Simulation summary

Q: What does SevenNet-0 (machine-learned potential) give for a Hf_i× center in HfO2 in P4_2/nmc (24-atom supercell at +2.25% equibiaxial strain parallel to (001), Hf-rich growth conditions)?
A: The formation energy is 5.11 eV.

Q: What does PBEsol give for a H_i× center in ordered Sc0.25In0.75N in Pm-3m (32-site supercell, all Δμ = 0 relative to the elemental phases) (remark: doubtful)?
A: The formation energy is 1.28 eV.